r²SCAN run on PtCuAu₂ (P4/mmm) (remark: metallic, and in good metals electrons carry most of the heat) finished: bulk modulus divided by modulus of rigidity = 5.08, longitudinal wave velocity = 3.62 km s⁻¹, shear-wave speed c_s = 1.43 km s⁻¹, average sound velocity = 1.62 km s⁻¹, Θ_D = 193 K, κ_min = 0.58 W/m·K